Benchmark for H3OBr (R3m)

### Lattice constant a
| source | value | notes |
|---|---|---|
| r2SCAN+D3(BJ) | 5.033 Å | calculated |
| HSE06+D3 | 5.036 Å | calculated |
| measured | 5.058 Å | single crystal, 91 K, hexagonal axes, X-ray diffraction |

### Density
| source | value | notes |
|---|---|---|
| DFT-r2SCAN | 2.39 g/cm³ | calculated |
| HSE06+D3 | 2.397 g/cm³ | calculated |
| measured | 2.497 g/cm³ | single crystal, 91 K, X-ray density, X-ray diffraction |